First-principles data

We ran r2SCAN+rVV10 on one S atom on free-standing monolayer 1H-WS2 with two S vacancies, one in each face and as close as they can be (remark: bonds of the sheet break open; only between two bound sites, not for getting free; assumes that the spin changes freely; leaving the opening costs more; changing places with one of the sheet's atoms may be far easier) and found that its zero-point correction to the barrier to pass through the sheet from where it lands is 0.00 eV.